Calculated properties

HSE06 predicts that MgMn$_{2}$O$_{4}$ in P2$_{1}$ has a largest sphere-integrated Mn moment magnitude of 3.34 μ_B.
HSE06 predicts that Ho$_{6}$BiO$_{12}$ in R$\bar{3}$ (remark: 4f moments left out) has a largest sphere-integrated O moment magnitude of 0.17 μ_B.
HSE06 predicts that Rb$_{2}$IrF$_{6}$ in P$\bar{3}$m1 has a largest sphere-integrated Ir moment magnitude of 0.55 μ_B.
HSE06 predicts that KSrCoCl$_{5}$ in C2/c has a largest sphere-integrated Co moment magnitude of 2.61 μ_B.
HSE06 predicts that MgZr6O12 in R-3 has a largest sphere-integrated Zr moment magnitude of 0.12 μ_B.
HSE06 predicts that Ra2CoReO6 in #225 has a largest sphere-integrated Co moment magnitude of 2.67 μ_B and a largest sphere-integrated Re moment magnitude of 0.43 μ_B.
HSE06 predicts that LuCuB$_{5}$O$_{10}$ in Ibam has a largest sphere-integrated Cu moment magnitude of 0.78 μ_B.
HSE06 predicts that C$_{28}$H$_{16}$Cu$_{2}$F$_{8}$N$_{2}$O$_{10}$ in P$\bar{1}$ has a largest sphere-integrated Cu moment magnitude of 0.75 μ_B.